First-principles data

We ran r2SCAN+rVV10 on Ta₂Te (space group P4/nmm) (remark: doubtful: it includes the strain energy of another functional's geometry) and found that its enthalpy of formation is -0.24 eV atom⁻¹.

We ran HSE on LaAu₂Ge₂ (space group I4/mmm) (remark: doubtful: it includes the strain energy of another functional's geometry) and found that its enthalpy of formation is -0.66 eV atom⁻¹.

We ran WC on Pd₂CuSn₂ (space group P3̄m1) and found that its enthalpy of formation is -0.33 eV atom⁻¹.

We ran GGA-PBEsol on GaB5P6 (space group P31m) and found that its enthalpy of formation is -0.33 eV atom⁻¹.

When Nb3Mo2Rh (space group P4/mmm) is calculated with rev-vdW-DF2, the enthalpy of formation is -0.21 eV atom⁻¹.

We ran GGA-PBEsol on MgSn₂ZnTe₄ (space group C2/m) and found that its enthalpy of formation is -0.37 eV atom⁻¹.

We ran r²SCAN on Sr₈CoIrAu₂ (space group I4/mmm) (remark: doubtful: the cell isn't fully relaxed) and found that its enthalpy of formation is -0.19 eV atom⁻¹.

When CsRhSe₂ (space group R3m) is calculated with r²SCAN, the enthalpy of formation is -0.82 eV atom⁻¹.

When Ti₂AgCu (space group P4mm) is calculated with r²SCAN, the enthalpy of formation is -0.08 eV atom⁻¹.

When Sn₂Pb₃Si₃ (space group Cmm2) is calculated with HSE, the enthalpy of formation is 0.32 eV atom⁻¹.

When CaCuP (space group P6₃/mmc) is calculated with GGA-PBEsol, the enthalpy of formation is -0.90 eV atom⁻¹.

When Ba₂Sc₂O₅ (space group P4/mmm) is calculated with r2SCAN+D3(BJ), the enthalpy of formation is -3.46 eV atom⁻¹.

When Lu₂In₂GaN₅ (space group R3̄m) is calculated with HSE, the enthalpy of formation is -0.61 eV atom⁻¹.

We ran WC on Sc6AlN7 (space group Immm) (remark: doubtful: it includes the strain energy of another functional's geometry) and found that its enthalpy of formation is -2.19 eV atom⁻¹.

When Hf5W (space group P4/mmm) is calculated with GAM, the enthalpy of formation is 0.17 eV atom⁻¹.

When InGaAs₂ (space group P4/nmm) is calculated with r²SCAN, the enthalpy of formation is -0.03 eV atom⁻¹.